[r²SCAN] amorphous InGaZnO4, O atom (bonded to 1 In and 3 Zn; 2.64 Å from the defect) at an O vacancy holding two H (charge +2; as one H on metal and a hydroxyl; the missing O was bonded to 2 Ga and 1 Zn; nearest metals Ga at 2.0 Å, Zn at 2.1 Å, Ga at 2.5 Å, Ga at 3.1 Å and In at 3.4 Å) (remark: such values missed their lab check; a learned potential made the glass): C_Q(¹⁷O) = -2.91 MHz, asymmetry parameter of the nuclear quadrupole interaction = 0.51